{"formula": "Bi8 S1 Se3", "sg": "#156", "case": "+2.4% uniaxial strain along [0001]", "xc": "GFN1-xTB (tight binding)", "remark": "doubtful: it relaxed to a cell whose proportions differ from the given one's by over 8%", "energy difference ΔE with respect to the unstrained lattice [meV per atom]": 1.235, "uniaxial stress (tension positive) [GPa]": 0.696}
{"formula": "Al8 Ta1 Ti3", "sg": "#44", "case": "+2% biaxial strain in the (010) plane, other dimensions held", "xc": "PET-OMat-S (machine-learned potential)", "energy difference ΔE with respect to the unstrained lattice [meV per atom]": 9.632, "average in-plane stress (tensile positive) [GPa]": 4.644}